Q: What does r2SCAN+rVV10 give for an isolated slab of 4 cation layers cleaved from bulk rutile GeO$_2$ (P42/mnm) along the (110) plane (2×1 supercell of 36 Å², on each face 1 O sites each replaced by 2 F) (remark: not checked against measurements)?
A: The surface stress along the 5.75 Å cell edge (tensile positive) is 2.38 N/m, the in-plane surface stress normal to the 5.75 Å lattice vector (positive = tensile) is 0.33 N/m and the magnitude of the shear component of the surface stress along the 5.75 Å axis is 0.00 N/m.